Nb₃Ru₅Ni₄ in Pmmm, #47, -3% biaxial strain in the (100) plane by HSE -> volume per atom 12.8 A^3/atom
ordered Cs₀.₅K₂.₅P in P3m1, #156 by r2SCAN-L -> volume per atom 36.4 A^3/atom